{"compound": "gaseous Co(OAc)3", "system": "name: tris(acetato)cobalt", "method": "ωB97X-D3(BJ)", "central atom–ligand distance d(Co–O) [Å]": 1.917, "min ∠O-Co-O [°]": 68, "widest O–Co–O angle [°]": 165}